CH3NCH2 adsorbed on Ni-terminated δ-Ni2Si(100) (axes b < a < c) was studied in optB88-vdW//rev-vdW-DF2 (remark: the same calculation in rev-vdW-DF2 missed its lab check), where its adsorption energy (negative if bound) equals -1.52 eV and its formation energy (against CH4(g), NH3(g) and H2(g)) equals 1.53 eV. Within r2SCAN+rVV10, H atom adsorbed on bare AlN(101̄0) (1.08/nm² coverage) (remark: not checked against measurements) is found to have an adsorption energy (negative if bound) of -2.60 eV and an adsorption energy (against half a free H2 molecule) of -0.27 eV. Co(CO)₄ on Co/Si-terminated CoSi(100) with 20.5 preadsorbed Co atoms/nm² (lateral cell area: 1.17 nm²) was studied in RPBE//rev-vdW-DF2 (remark: the same calculation in rev-vdW-DF2 missed its lab check on clean surfaces; an adsorbed state may be short-lived; it may split as it lands), where its adsorption energy (negative if bound) equals -2.23 eV. Within ωB97M-V//r2SCAN+rVV10, Co(CO)3(NO) adsorbed on Si(100)-(2×1), with one Cl on each dimer atom (coverage 0.85 per nm², intact) (remark: not checked against measurements) is found to have an adsorption energy (negative if bound) of -0.33 eV. Within RPBE-D3//r2SCAN+rVV10, tBuCOOH adsorbed on α-cristobalite SiO2(101) with 2.4 OSiMe3 and 2.4 OH per nm² (intact molecule, surface coverage 0.61 nm^-2) (remark: not checked against measurements; one of several forms of this termination; at best metastable, as a reacted form is lower in r2SCAN+rVV10) is found to have an adsorption energy (negative if bound) of -0.62 eV. Al(CH3CH(CH2)CH3)Br2 adsorbed on Al-terminated Al3Ti(110) was studied in optB88-vdW//rev-vdW-DF2 (remark: the same calculation in rev-vdW-DF2 missed its lab check), where its adsorption energy (negative if bound) equals -2.03 eV and its formation energy (against Al(s), HBr(g), CH4(g) and H2(g)) equals -1.88 eV. atomic Cl adsorbed on Ru(0001), with a quarter layer of O in hcp hollows (2×2) (coverage 0.99 per nm²) was studied in RPA@PBEsol//r2SCAN+rVV10 (remark: not checked against measurements), where its adsorption energy (negative if bound) equals -2.94 eV. adsorbed NH₂ on a bare monoclinic HfO₂ (1̄11) surface (intact molecule, surface coverage 0.76 nm^-2) was studied in ωB97M-V//r2SCAN+rVV10 (remark: not checked against measurements), where its adsorption energy (negative if bound) equals -1.26 eV. Within rev-vdW-DF2, Si₂Cl₆/Ti₅Si₃(0001) with mixed Si/Ti termination (remark: this method missed its lab check; the program warned about an electronic state; some starts fell apart, so it may be short-lived) is found to have an adsorption energy (negative if bound) of -1.15 eV and a formation energy (against HCl(g), SiH4(g) and H2(g)) of -5.89 eV. Within RPBE-D3//r2SCAN+rVV10, the Hacac(enol)/clean InP(110) adsorption system (intact molecule, surface coverage 0.68 nm^-2) (remark: the same calculation in r2SCAN+rVV10 missed its lab check) is found to have an adsorption energy (negative if bound) of -0.75 eV. BuNH2 adsorbed on hydroxylated monoclinic ZrO2(-111), with 4.5 bridging OH per nm² (intact molecule, surface coverage 0.75 nm^-2) was studied in rev-vdW-DF2//r2SCAN+rVV10 (remark: not checked against measurements; a bond of the surface opens), where its adsorption energy (negative if bound) equals -1.41 eV. Within r2SCAN+rVV10, Ta(NtBu)(NEt2)3 adsorbed on fluorinated wurtzite ZnO(10-10), with 11.9 F per nm² (intact molecule, surface coverage 0.50 nm^-2) (remark: not checked against measurements; the surface is metastable, as it has a lower form; a bond of the surface opens) is found to have an adsorption energy (negative if bound) of -2.56 eV. Within ωB97M-V//r2SCAN+rVV10, ZrCl₄ on free-standing single-layer h-BN (intact molecule, surface coverage 0.74 nm^-2) (remark: not checked against measurements) is found to have an adsorption energy (negative if bound) of -0.49 eV. Within r2SCAN+rVV10//rev-vdW-DF2, the CH₃CCH–MoSi₂(110) adsorption system (tetragonal substrate, molybdenum/silicon surface termination) (remark: the same calculation in rev-vdW-DF2 missed its lab check) is found to have an adsorption energy (negative if bound) of -3.16 eV and a formation energy (against CH4(g) and H2(g)) of 2.15 eV. N2 adsorbed on Rh(211) was studied in rev-vdW-DF2 (remark: this method missed its lab check), where its adsorption energy (negative if bound) equals -0.83 eV and its formation energy (against NH3(g) and H2(g)) equals 0.86 eV. Within rev-vdW-DF2//r2SCAN+rVV10, InMe3 adsorbed on amorphous Si2N2O with 1.7 NH2, 3.4 OH and 3.4 NH per nm² (intact molecule, surface coverage 0.85 nm^-2) (remark: not checked against measurements; one small patch, and a learned potential made the glass; the surface is metastable, as it has a lower form) is found to have an adsorption energy (negative if bound) of -0.84 eV. Mo(N(CH3)2)4 adsorbed on Mo(110) precovered with 9.1 NH per nm² (lateral cell area: 1.75 nm²) was studied in r2SCAN+rVV10//rev-vdW-DF2 (remark: the same calculation in rev-vdW-DF2 missed its lab check on clean surfaces; the layer rearranges into a higher form than its reference, and a lower one may exist), where its adsorption energy (negative if bound) equals -1.79 eV. Si₃H₈ on the Si-terminated TiSi₂(111) slab (Strukturbericht C54, initial Cl adatom density 10.3 per nm²) (lateral cell area: 1.36 nm²) was studied in optB88-vdW//rev-vdW-DF2 (remark: the same calculation in rev-vdW-DF2 missed its lab check on clean surfaces; the surface itself rearranges; the layer rearranges into a lower form than its reference; an adsorbed state may be short-lived; it may split as it lands; the layer has a lower arrangement that the search missed; may include a further rebuilding of the surface), where its adsorption energy (negative if bound) equals -0.50 eV. Cl₂ adsorbate on a hydroxylated TiO₂(001) anatase surface with a terminal OH coverage of 4.7 per nm² (intact molecule, surface coverage 0.78 nm^-2) was studied in HSE06-D3//r2SCAN+rVV10 (remark: not checked against measurements; the real surface's reconstruction is left out), where its adsorption energy (negative if bound) equals -0.30 eV. HNMe2 adsorbed on bare Ge(100), with buckled dimers (p(2×2)) (intact molecule, surface coverage 0.78 nm^-2) was studied in ωB97M-V//r2SCAN+rVV10 (remark: the same calculation in r2SCAN+rVV10 missed its lab check), where its adsorption energy (negative if bound) equals -1.73 eV. Within r2SCAN+rVV10, H₂S on clean TaC(100) (intact molecule, surface coverage 0.78 nm^-2) (remark: this method missed its lab check) is found to have an adsorption energy (negative if bound) of -0.79 eV. Within vdW-DF2, 2,2,6,6-tetramethyl-3,5-heptanedione (enol) adsorbed on bare β-Mo2N(001) (intact molecule, surface coverage 0.69 nm^-2) (remark: the same calculation in r2SCAN+rVV10 missed its lab check; the surface is metastable, as it has a lower form) is found to have an adsorption energy (negative if bound) of -1.82 eV. Within r2SCAN+rVV10, HfCp(NMe2)3 adsorbed on bare RuAl(110) (intact molecule, surface coverage 1.00 nm^-2) (remark: this method missed its lab check; partly dissociated, with a bond stretched by over 18%; at best metastable, as a reacted form is lower in r2SCAN+rVV10) is found to have an adsorption energy (negative if bound) of -3.12 eV. Within rev-vdW-DF2//r2SCAN+rVV10, 3-hexyne adsorbed on β-Si3N4(0001) with 6.0 F and 6.0 NH per nm² (intact molecule, surface coverage 0.67 nm^-2) (remark: not checked against measurements) is found to have an adsorption energy (negative if bound) of -0.44 eV.